Computed values

According to DFT (PBEsol), the (100) surface of GeSiSn (space group C2/m) (12.4 Å film, hydrogen-capped) has an electron affinity of 3.96 eV. According to HSE06 hybrid DFT, the (11-20) surface of Al2AsP (space group R3m) (7.9 Å film) has an electron affinity of 4.11 eV. At the DFT (PBEsol) level, the (100) surface of Pb2SSe (space group Pmn21) (8.6 Å film) shows an electron affinity of 3.56 eV. Measurements on Li3Sb (hexagonal, P63/mmc) find an electron affinity of 2.9 eV (n-type). At the RPBE+D3 level, the (0001) surface of hexagonal Li3Sb (space group P63/mmc) (8.3 Å film) shows an electron affinity of 1.96 eV.